First-principles data

HSE06 hybrid DFT gives TiWVC<sub>3</sub> in P3m1, No. 156 (ε<sub>biax</sub> = +1% in the (10-10) plane) an average volume per atom of 9.7 Å³/atom. DFT-LDA predicts that Ca2MgAg in Cmmm has an average volume per atom of 25.4 Å³/atom.